{"compound": "Rb3NbSe3Te", "space_group": "R3m", "system": "neutral Nb interstitial, 32-atom cell", "method": "DD-RSH-CAM", "calculated HOMO-LUMO gap [eV]": 1.920, "cell spin magnetic moment [μ_B]": 1, "max. atomic spin moment m_s [μ_B]": 1.246}
{"compound": "stannite Cu2HgGeS4", "space_group": "I-42m", "system": "P substituting for Hg, 1 in 4", "method": "r2SCANh", "remark": "doubtful: the run may have ended in a false, metastable or unconverged electronic or spin state", "calculated HOMO-LUMO gap [eV]": 0.000, "cell spin magnetic moment [μ_B]": 0.500, "max. atomic spin moment m_s [μ_B]": 0.176}
{"compound": "Ag2HgSnS2Se2", "space_group": "C2", "method": "TPSS", "calculated HOMO-LUMO gap [eV]": 0.018}
{"compound": "hexagonal SrLaIn", "space_group": "P63/mmc", "method": "HSE06", "calculated HOMO-LUMO gap [eV]": 0.000}
{"compound": "tetragonal VMoO5", "space_group": "P4/n", "system": "fluorine atom occupying an oxygen lattice site (1-fold site), dopant: F, 5%", "method": "r2SCAN+D3(BJ)", "calculated HOMO-LUMO gap [eV]": 0.589}
{"compound": "tetragonal PrZnSbO", "space_group": "P4/nmm", "method": "PBEsol+SOC", "calculated HOMO-LUMO gap [eV]": 0.000}
{"compound": "tetragonal Sc6InN7", "space_group": "I4/mmm", "system": "carbon atom occupying a nitrogen lattice site (site 3 of 4), dopant: C, 7.14%", "method": "r²SCAN", "calculated HOMO-LUMO gap [eV]": 0.000}
{"compound": "zircon-type LuVO4", "space_group": "I41/amd", "system": "sodium atom occupying a vanadium lattice site, 1 in every 6 substituted", "method": "PBEsol", "calculated HOMO-LUMO gap [eV]": 0.000}